We ran DFT-r2SCAN on a (001)-oriented AgTlSe surface [No. 62] (top layer Tl, then Se, from the bulk band edges) and found that its ionization energy is 4.2 eV.
We ran DFT-HSE06 on a (010)-oriented thortveitite-type indium disilicate surface (top layer In, then 2 O, from the bulk band edges) and found that its ionization energy is 7.8 eV.
When a (10-10)-oriented apatite-type Sr5(PO4)3F surface (top layer Sr, then O, from the bulk band edges) is calculated with DFT-HSE06, the ionization energy is 6.9 eV.
We ran DFT-HSE06 on the (001) surface of wolframite-type InVO4 [P2/c] (ending in O over O, from the bulk band edges) and found that its ionization energy is 9.2 eV.
When a (001)-oriented BeSiSb2 surface [No. 122] (top layer half a plane of Sb, then BeSi, from the bulk band edges) is calculated with DFT-HSE06, the ionization energy is 4.8 eV.
We ran r2SCAN+U on a (10-1)-oriented Mn2O4B surface [No. 14] (top layer O (out of Mn2O3B), then Mn2O2B (out of Mn2O3B) and O, from the bulk band edges) and found that its ionization energy is 5.1 eV.
We ran r2SCAN+rVV10 on a (10-10)-oriented γ-indium(III) selenide surface (top layer Se, then half a plane of Se, 2 In, half a plane of Se and Se, from the bulk band edges) and found that its ionization energy is 5.7 eV.
We ran r2SCAN+U on a (110)-oriented MoGaO4 surface [No. 109] (top layer 2 O, then GaMo, from the bulk band edges) and found that its ionization energy is 7.0 eV.